Computed values

1. Ba<sub>8</sub>La intermetallic (space group I4/mmm, No. 139), neutral V<sub>Ba</sub> (next to 11 Ba and 1 La), 27-atom supercell, La-rich conditions: r2SCAN+SOC (remark: doubtful: it includes the strain energy of another functional's geometry) ΔE<sub>f</sub> 1.24 eV
2. La<sub>9</sub>Co<sub>2</sub>Sn<sub>3</sub> intermetallic (space group P-3m1, No. 164), neutral V<sub>Co</sub>, 28 atoms per supercell, pure elements as reference: SevenNet-0 (machine-learned potential) ΔE<sub>f</sub> 0.30 eV
3. tantalum nickel phosphide (TaNi<sub>4</sub>P<sub>2</sub>) (space group P4<sub>2</sub>/mnm, No. 136), neutral V<sub>P</sub>, 28 atoms per supercell, pure elements as reference: SOGGA (remark: doubtful: it includes the strain energy of another functional's geometry) ΔE<sub>f</sub> 4.00 eV
4. gallium aluminum arsenide (Ga<sub>3</sub>Al<sub>4</sub>As<sub>7</sub>) (space group Cm, No. 8), neutral V<sub>As</sub> (site 6 of 7), 28 atoms per supercell, pure elements as reference: DFT (PBEsol) ΔE<sub>f</sub> 3.54 eV
5. cadmium aluminum telluride (CdAl<sub>2</sub>Te<sub>4</sub>) (space group P-42m, No. 111), neutral He<sub>i</sub>, 28 atoms per supercell, pure elements as reference: PET-OMat-S (machine-learned potential) ΔE<sub>f</sub> 0.40 eV
6. SnCd<sub>4</sub>S<sub>4</sub>Se (space group R3m, No. 160), neutral Cd<sub>S</sub> (site 1 of 4), 30 atoms per supercell, pure elements as reference: TM (remark: doubtful: it includes the strain energy of another functional's geometry) ΔE<sub>f</sub> 3.26 eV
7. ScAsSe (space group I4/mmm, No. 139), neutral V<sub>Sc</sub>, 30 atoms per supercell, pure elements as reference: hybrid DFT (HSE06) (remark: doubtful: it includes the strain energy of another functional's geometry) ΔE<sub>f</sub> 6.11 eV
8. Zn2GeSiN4 (space group Pm), neutral Zn vacancy (3-fold site), 32-atom cell, from the pure elements: rVV10 (remark: doubtful: it includes the strain energy of another functional's geometry) ΔE<sub>f</sub> 3.72 eV
9. vanadium molybdenum niobium sulfide (VMo<sub>2</sub>NbS<sub>8</sub>) (space group Cm, No. 8), neutral Vac<sub>S</sub> (site 8 of 8), 24 atoms per supercell, pure elements as reference: PET-OMat-S (machine-learned potential) (remark: doubtful: it includes the strain energy of another functional's geometry) ΔE<sub>f</sub> 2.27 eV
10. lead tin telluride (Pb<sub>5</sub>SnTe<sub>6</sub>) (space group P2/m, No. 10), neutral V<sub>Pb</sub> (site 2 of 3), 24 atoms per supercell, pure elements as reference: DFT (PBEsol) ΔE<sub>f</sub> 1.82 eV
11. Zr<sub>3</sub>C<sub>2</sub>Sn MAX phase, neutral V<sub>C</sub>, 36 atoms per supercell, pure elements as reference: SG4 (remark: doubtful: it includes the strain energy of another functional's geometry) ΔE<sub>f</sub> 2.69 eV
12. MoIr2Co (space group Amm2), neutral Ir vacancy (site 2 of 3), 32-atom cell, from the pure elements: DFT (r2SCAN) (remark: doubtful) ΔE<sub>f</sub> 2.91 eV